First-principles data

crystal; system; theory; remark; decadic logarithm of the rate of passage over the barrier (s⁻¹ per empty site) starting from gas at 1 Torr and 400 °C; decadic logarithm of the rate of passage over the barrier (s⁻¹ per empty site) starting from gas at 1 Torr and 600 °C
H-covered Si(001)-2×1; reaction CH3(g) + H* → CH4(g) (abstraction by a radical) at a surface Ge atom next to Ge, 2.36 nm² cell; transition-state theory on HSE06-D3(BJ)//r2SCAN+rVV10; r2SCAN+rVV10 missed its lab check on barriers; 5.0; 5.0